At the r2SCAN+rVV10 level, the reaction B-N + HCl → B-Cl + H-N of one molecule with one B-N bond in amorphous sp²-bonded BN (at one 1.45 Å bond picked for a low transition state, with the attacked B bonded to 3 N, and the leaving N to 3 B at angles of 112° and 115° to the bond, in the product) (remark: the glass is a bond-switching model; the molecule falls apart with next to no barrier; the attacked bond doesn't fully break) shows a distance between the attacked B and the leaving N of 1.71 angstrom, a distance between the attacked B and the Cl of the molecule of 1.92 angstrom, a r(Cl_mol···H_transferred) of 2.31 angstrom and an interatomic distance between the departing N and the migrating H of 1.02 angstrom.